Computed values

DFT-PBEsol predicts that Li₁₆BC₁₅ [No. 42] has a largest on-site spin moment of 0.135 μB.